Simulation summary

GGA-PBE gives ordered In0.8Ga0.2P0.4As0.6 in Imm2, No. 44 an elastic Debye temperature of 268.5 K.

GGA-PBEsol gives the neutral As vacancy (site 2 of 3) in ordered BeSiAs1.5P0.5 in Pm, No. 6 (32-atom cell) a density of states within about 0.4 eV of the Fermi level of 0.121 states/eV per atom.

GGA-PBEsol predicts that the (100) surface of Cu3In2AlO6 in C2/m (14.1 Å film) has a surface energy of 1.79 J/m².

HSEsol gives the (11-20) surface of CrPtTe2 in P-3m1 (8.4 Å film) a net moment of 0.96 μB per atom.

HSE predicts that a Ruddlesden–Popper cesium tetrachlorocadmate(100) slab in I4/mmm, No. 139 (10.8 Å film) has a computed smallest direct gap of 4.893 eV.

LDA gives a NiPtFe2(110) slab in Pmmm, No. 47 (4.2 Å film) a work function of 5.03 eV.

PET-OMat-S (machine-learned potential) predicts that PdCo3Si4 in R3, No. 146 has a volume of 11.7 Å³ per atom.

GGA-PBEsol predicts that VGaC2 in P6_3mc, No. 186 has a lowest optical phonon at the zone centre (negative if imaginary) of 79.38 cm⁻¹.

GGA-PBE predicts that a slab model of the (110) surface of RuSc (about 9 Å thick) has a lattice constant a of 3.213 Å, a lattice constant b of 4.544 Å, a mean distance to the nearest neighbour of 2.725 Å and a height between the outermost atoms of 6.719 Å.

GGA-PBEsol predicts that the (001) surface of rutile-type ZrO2 in P42/mnm (4.8 Å film) has a mean distance to the nearest neighbour of 2.000 Å, a distance between the film's outermost nuclei of 3.092 Å and a shortest distance between two atoms of 1.984 Å.

GGA-PBEsol gives the (110) surface of ZrTiSi4 in F222 (8.5 Å film) a work function of 4.04 eV.

GGA-PBE predicts that Al6CuPt2NiCo2 in Pmm2, No. 25 (remark: doubtful: it includes the strain energy of another functional's geometry) has an energy of formation of -0.62 eV per atom.